Calculated properties

[PBE] (100) InGaAl₂N₄ surface (I4̄), film thickness 9.2 Å: computed band gap Eg = 0.49 eV
[r²SCAN] Cs2PO3F (Pnma): formation enthalpy = -2.64 eV atom⁻¹
[PBE] monoclinic HfO₂: computed band gap Eg = 3.95 eV [experimental value: band gap 6.0 eV (monoclinic, approximate)]
[LDA] Al2B3P5 (Cm) (remark: doubtful: it includes the strain energy of another functional's geometry): formation enthalpy = -0.30 eV atom⁻¹